- SrAg2SnS3Se in P1: MN15 calculated band gap Eg 2.6 eV
- CaMnPH in P63mc, on the lattice of CaZnPH: DFT-r2SCAN mean density of states in a window of roughly ±0.2 eV centred on EF 0.256 states/eV per atom, spin polarisation in the vicinity of the Fermi level -64.10 %, maximum atom-resolved spin moment 3.297 μB
- Ga2AlBP3Sb in P3m1, (0001)-plane biaxial strain: +0.75%: DFT-HSE06 calculated band gap Eg 0.0 eV
- TiCo4Cu in F-43m, using the TiCo4Pt cell parameters: mBEEF (remark: doubtful) mean density of states in a window of roughly ±0.2 eV centred on EF 0.921 states/eV per atom, spin polarisation in the vicinity of the Fermi level -63.47 %, maximum atom-resolved spin moment 1.664 μB
- TiW4Se10 in P-3m1: rev-vdW-DF2 mean density of states in a window of roughly ±0.4 eV centred on EF 0.455 states/eV per atom
- YSc2InN in P4/mmm, (100)-plane biaxial strain: -1.5%: OFR2 mean density of states in a window of roughly ±0.2 eV centred on EF 0.456 states/eV per atom, strain energy 6.713 meV atom⁻¹, direction-averaged in-plane stress σip (positive for tension) -3.707 GPa
- Li2NbF6 in P-31m: r2SCAN+D3(BJ) mean density of states in a window of roughly ±0.2 eV centred on EF 1.465 states/eV per atom
- BaAl2Sn2O8 in P-3: rigid-ion Morse (force field) single-crystal elastic constant C44 21.19 GPa, isotropic Poisson ratio (VRH) 0.329, isotropic aggregate VP 4.790 km/s, aggregate shear-wave velocity VS 2.419 km/s, θD from elastic constants 313.4 K